Simulation summary

* InAg₅O₄ (P2/m, monoclinic): DFT-r2SCAN mean distance between the Ag site and its first-shell neighbors 2.625 angstrom